DFT results

- substitutional La on the Mo site in freestanding 2H-MoTe2 monolayer: DFT-HSE06 (remark: such sites, shapes and spins missed their lab check) nearest-neighbor distance of the La atom (to Te) in the +1 charge state 3.05 Å, Bader charge of the La atom in charge state +1 1.49 e, nearest-neighbor distance of the La atom (to Te) in the 0 charge state 3.05 Å, Bader charge of the La atom in charge state 0 1.48 e, nearest-neighbor distance of the La atom (to Te) in the -1 charge state 3.04 Å, Bader charge of the La atom in charge state -1 1.47 e